Computed values

1. free-standing HfO₂ slab (parent phase: monoclinic P21/c, orientation: (001), cation layers: 6), 2×1 cell, bare, doped with 1 La for Hf and 1 interstitial H per 53 Å² cell, dopants in the outermost cation layer: PBEsol on r2SCAN+rVV10 geometries (remark: not checked against measurements) solution energy with chemical potentials set by H₂O, hexagonal La₂O₃ and monoclinic HfO₂ -2.334 eV per La, change in the vacuum level difference across the slab relative to the undoped slab (surface closer to the dopants minus surface farther away) -1.06 eV